DFT results

When an ordered monolayer of the alkyne C14H26 (R-C≡CH → RCC* + ½ H2, R = dodecyl) on clean platinum (111) surface (5 molecules/nm², 1 per cell) is calculated with rev-vdW-DF2 (remark: this kind of calculation missed its lab check), the d_SAM (top uncoated-surface atom to top adsorbate atom, excl. H) is 14.5 Å.
We ran rev-vdW-DF2 on an ordered monolayer of the amine C6H7N (R-NH2 → RNH2*, R = phenyl) on bare La2O3(0001) in its hexagonal polymorph (2.99 molecules/nm², 2 per cell) (remark: this kind of calculation missed its lab check) and found that its d_SAM (top uncoated-surface atom to top adsorbate atom, excl. H) is 4.4 Å.
We ran rev-vdW-DF2 on an ordered monolayer of the sulfonic acid C8H18O3S (R-SO3H → RSO3* + ½ H2, R = octyl) on clean iridium (111) surface (5.24 molecules/nm², 1 per cell) (remark: this kind of calculation missed its lab check) and found that its d_SAM (top uncoated-surface atom to top adsorbate atom, excl. H) is 12.0 Å.
We ran rev-vdW-DF2 on an ordered monolayer of the carboxylic acid C12H24O3 (R-COOH → RCOO* + H*, R = 11-hydroxyundecyl, H* on a surface anion) on bare (10-10)-oriented AlN surface (3.24 molecules/nm², 1 per cell) (remark: this kind of calculation missed its lab check) and found that its d_SAM (top uncoated-surface atom to top adsorbate atom, excl. H) is 11.0 Å.